First-principles data

| Formula | Case | Theory | Remark | Monolayer thickness (top atom of the uncoated surface to top atom of the molecules, excluding H) [angstrom] |
|---|---|---|---|---|
| clean Al(111) | ordered monolayer of the amine C12H27N (R-NH2 → RNH2*, R = dodecyl), coverage 4.84 molecules nm⁻², 1 per surface cell | rev-vdW-DF2 | this kind of calculation missed its lab check | 15.2 |
| clean rutile SnO2(110) slab | ordered monolayer of the carboxylic acid C12H22O2 (R-COOH → RCOO* + H*, R = undec-10-enyl, H* on a surface anion), coverage 3.11 molecules nm⁻², 2 per surface cell | rev-vdW-DF2 | this kind of calculation missed its lab check; sensitive to the slab's thickness | 9.8 |
| bare Pt(111) | ordered monolayer of the phosphonic acid C10H6F17O3P (R-PO(OH)2 → RPO3H* + ½ H2, R = 1H,1H,2H,2H-perfluorodecyl), 3.75 molecules per nm², 1 per cell | rev-vdW-DF2 | this kind of calculation missed its lab check | 15.4 |